In the lab, ZnSe (cubic ZnS type, F-43m) at ambient pressure shows a bulk modulus of 60 GPa (mean cation polyhedral modulus, equals crystal's by symmetry). Calculations on zinc-blende ZnSe (F-43m) (at 2 GPa) with DFT-PBE yield a bulk elastic modulus of 65 GPa.